Computed values

Task: estimate the hybrid DFT (HSE06) result for substitutional hafnium on the lanthanum site next to substitutional nitrogen on the oxygen site in hexagonal lanthanum oxide (charge +1, spin 1/2, on the O site with 6 La at a mean 2.73 Å, about C1 symmetry, nucleus: La with 6 O at 2.35 to 2.75 Å and 1 N at 2.82 Å, 2.82 Å from the atom with the most spin) (remark: this charge is never the stable one).
Answer: net spin on the atom (in its Voronoi cell) 0.013 electrons, net s spin on the atom (in its PAW sphere) 0.001 electrons, net p spin on the atom (in its PAW sphere) 0.005 electrons, net d spin on the atom (in its PAW sphere) 0.001 electrons and net f spin on the atom (in its PAW sphere) 0.003 electrons

Task: estimate the PBEsol on HSE06 geometries result for iron at an interstitial site in zinc-blende gallium arsenide [F-43m] (charge +2, spin 2, about C3v symmetry, nucleus: Ga with 4 As at 2.43 to 2.54 Å and 1 Fe at 2.86 Å, 2.86 Å from the atom with the most spin, mean of 3 alike).
Answer: net spin on the atom (in its Voronoi cell) 0.021 electrons

Q: What does DD-PBE0 on HSE06 geometries give for As on N's site next to Be on Ga's site in wurtzite GaN [P63mc] (charge 0, spin 1/2, about Cs symmetry, nucleus: Ga with 4 N at 1.94 to 1.95 Å, 4.77 Å from the atom with the most spin, mean of 2 alike)?
A: The net spin on the atom (in its Voronoi cell) is 0.008 electrons.

Task: estimate the r²SCAN on HSE06 geometries result for Ti on Hf's site next to interstitial Li in monoclinic HfO2 [P21/c] (charge -1, spin 1, about C1 symmetry, nucleus: O with 3 Hf at 2.09 to 2.18 Å and 1 Ti at 2.19 Å, 2.19 Å from the atom with the most spin).
Answer: net spin on the atom (in its Voronoi cell) 0.036 electrons

Task: estimate the PBEsol on HSE06 geometries result for substitutional nitrogen on the oxygen site next to substitutional titanium on the hafnium site in HZO (HfZrO4) [Pc] (polar orthorhombic phase, Hf and Zr in alternate (001) planes, charge 0, spin 1/2, on the O site with 2 Hf and 1 Zr at a mean 2.11 Å, about C1 symmetry, nucleus: Ti with 1 N at 1.94 Å and 6 O at 2.02 to 2.32 Å, part of the defect, 1.94 Å from the atom with the most spin) (remark: this charge is never the stable one).
Answer: net spin on the atom (in its Voronoi cell) -0.008 electrons

Task: estimate the r²SCAN on HSE06 geometries result for substitutional sulfur on the carbon site in 4H-silicon carbide (4H polytype, charge +1, spin 1/2, on the hexagonal site of C, about Cs symmetry, nucleus: C with 4 Si at 1.84 to 1.89 Å, 1.84 Å from the atom with the most spin).
Answer: net spin on the atom (in its Voronoi cell) 0.027 electrons

Q: What does r²SCAN on HSE06 geometries give for substitutional hafnium in diamond (carbon) (charge -1, spin 1/2, about D2d symmetry, nucleus: C with 4 C at 1.54 to 1.57 Å, 2.96 Å from the atom with the most spin, mean of 8 alike)?
A: The net spin on the atom (in its Voronoi cell) is 0.009 electrons.

Task: estimate the DD-PBE0 on HSE06 geometries result for substitutional boron on the aluminum site next to substitutional sulfur on the nitrogen site in wurtzite aluminum nitride [P63mc] (charge 0, spin 1/2, about Cs symmetry, nucleus: Al with 4 N at 1.90 to 1.93 Å, 3.12 Å from the atom with the most spin, mean of 2 alike) (remark: this charge is never the stable one).
Answer: net spin on the atom (in its Voronoi cell) 0.016 electrons

Task: estimate the hybrid DFT (HSE06) result for substitutional fluorine on the oxygen site next to a magnesium-site vacancy in B1 magnesium oxide (charge +2, spin 3/2, about C2v symmetry, nucleus: F with 5 Mg at 2.09 to 2.18 Å, part of the defect, 3.05 Å from the atom with the most spin) (remark: HSE06, which gave the structure, may spread the hole too far).
Answer: net spin on the atom (in its Voronoi cell) 0.000 electrons and net p spin on the atom (in its PAW sphere) 0.001 electrons

Q: What does r²SCAN on HSE06 geometries give for a vacancy of O next to a vacancy of O in ZrSiO4 [I41/amd] (charge -1, spin 1/2, about C2 symmetry, nucleus: Zr with 6 O at 2.23 to 2.32 Å, with the most spin) (remark: this charge is never the stable one)?
A: The net spin on the atom (in its Voronoi cell) is 0.692 electrons.

Q: What does hybrid DFT (HSE06) give for substitutional bismuth next to substitutional zinc in diamond cubic silicon (charge 0, spin 1/2, about Cs symmetry, nucleus: Si with 4 Si at 2.35 to 2.36 Å, 6.05 Å from the atom with the most spin, mean of 2 alike) (remark: probably depends on the cell's size)?
A: The net spin on the atom (in its Voronoi cell) is 0.026 electrons, the net s spin on the atom (in its PAW sphere) is 0.001 electrons, the net p spin on the atom (in its PAW sphere) is 0.011 electrons and the net d spin on the atom (in its PAW sphere) is 0.001 electrons.

Task: estimate the hybrid DFT (HSE06) result for Zn on Sn's site in rutile SnO2 [P42/mnm] (charge -1, spin 1/2, about Cs symmetry, nucleus: Sn with 6 O at 2.06 to 2.07 Å, 4.8 Å from the atom with the most spin, mean of 2 alike).
Answer: net spin on the atom (in its Voronoi cell) 0.000 electrons

Task: estimate the r²SCAN on HSE06 geometries result for Co on Al's site in α-Al2O3 [R-3c] (charge -1, spin 3/2, about C3 symmetry, nucleus: Co with 6 O at 1.97 to 2.14 Å, part of the defect and with the most spin).
Answer: net spin on the atom (in its Voronoi cell) 2.653 electrons

Task: estimate the PBEsol on HSE06 geometries result for substitutional chromium on the zirconium site in baddeleyite (zirconia) (charge 0, spin 1, about C1 symmetry, nucleus: Cr with 6 O at 1.79 to 2.33 Å, part of the defect and with the most spin).
Answer: net spin on the atom (in its Voronoi cell) 1.937 electrons

Task: estimate the DD-PBE0 on HSE06 geometries result for Te on P's site next to interstitial H in zinc-blende GaP [F-43m] (charge +1, spin 1/2, about Cs symmetry, nucleus: Ga with 3 P at 2.32 to 2.36 Å, 1 H at 2.61 Å and 1 Te at 2.66 Å, 3.69 Å from the atom with the most spin) (remark: this charge is never the stable one).
Answer: net spin on the atom (in its Voronoi cell) 0.041 electrons

Task: estimate the PBEsol on HSE06 geometries result for substitutional copper in germanium-I (at the measured lattice, charge -2, spin 1/2, about Cs symmetry, nucleus: Ge with 4 Ge at 2.44 to 2.46 Å, 6.0 Å from the atom with the most spin) (remark: probably depends on the cell's size; sensitive to the k-mesh).
Answer: net spin on the atom (in its Voronoi cell) 0.016 electrons

Q: What does DD-PBE0 on HSE06 geometries give for a germanium–silicon divacancy in zinc-blende SiGe [F-43m] (an ordered alloy, charge +1, spin 1/2, about Cs symmetry, nucleus: Si with 4 Ge at 2.40 Å, 11.8 Å from the atom with the most spin)?
A: The net spin on the atom (in its Voronoi cell) is 0.008 electrons.

Q: What does r²SCAN on HSE06 geometries give for substitutional manganese on the hafnium site in hafnon (hafnium silicate) (charge +1, spin 2, about Cs symmetry, nucleus: Si with 4 O at 1.59 to 1.64 Å, 2.64 Å from the atom with the most spin) (remark: the ground state is unsure)?
A: The net spin on the atom (in its Voronoi cell) is 0.004 electrons.

Task: estimate the DD-PBE0 on HSE06 geometries result for substitutional tungsten on the indium site next to a zinc-site vacancy in IGZO (InGaZnO4) [P2/m] (Ga and Zn ordered in rows, charge 0, spin 1/2, on the In site with 6 O at a mean 2.19 Å, about C1 symmetry, nucleus: W with 7 O at 1.87 to 2.60 Å, part of the defect and with the most spin) (remark: sensitive to the k-mesh).
Answer: net spin on the atom (in its Voronoi cell) 0.755 electrons

Task: estimate the r²SCAN on HSE06 geometries result for substitutional germanium on the yttrium site next to substitutional silicon on the yttrium site in C-type yttrium oxide (charge +1, spin 1/2, on the Y site with 6 O at a mean 2.28 Å and the Y site with 6 O at a mean 2.28 Å, about C1 symmetry, nucleus: Ge with 3 O at 1.82 to 1.89 Å, part of the defect and with the most spin) (remark: this charge is never the stable one).
Answer: net spin on the atom (in its Voronoi cell) 0.484 electrons

Q: What does PBEsol on HSE06 geometries give for substitutional cobalt on the silicon site in sinoite (disilicon dinitride oxide) (charge -1, spin 2, about C1 symmetry, nucleus: Si with 1 O at 1.59 Å and 3 N at 1.73 to 1.74 Å, 3.16 Å from the atom with the most spin)?
A: The net spin on the atom (in its Voronoi cell) is 0.018 electrons.

Q: What does DD-PBE0 on HSE06 geometries give for substitutional carbon on the silicon site next to substitutional germanium on the silicon site in beta-silicon nitride [P63/m] (charge +1, spin 1/2, about C1 symmetry, nucleus: Si with 4 N at 1.73 Å, 1.73 Å from the atom with the most spin)?
A: The net spin on the atom (in its Voronoi cell) is 0.008 electrons.

Task: estimate the PBEsol on HSE06 geometries result for substitutional iron on the gallium site next to substitutional zinc on the gallium site in monoclinic gallium oxide (charge +1, spin 3/2, on the Ga site with 4 O at a mean 1.84 Å and the Ga site with 6 O at a mean 2.00 Å, about C1 symmetry, nucleus: Ga with 6 O at 1.91 to 2.16 Å, 3.09 Å from the atom with the most spin) (remark: the ground state is unsure).
Answer: net spin on the atom (in its Voronoi cell) 0.009 electrons

Task: estimate the DD-PBE0 on HSE06 geometries result for C on Si's site next to interstitial Li in alpha-quartz SiO2 [P3221] (charge 0, spin 1/2, about C1 symmetry, nucleus: Si with 4 O at 1.61 to 1.62 Å, 2.92 Å from the atom with the most spin).
Answer: net spin on the atom (in its Voronoi cell) 0.012 electrons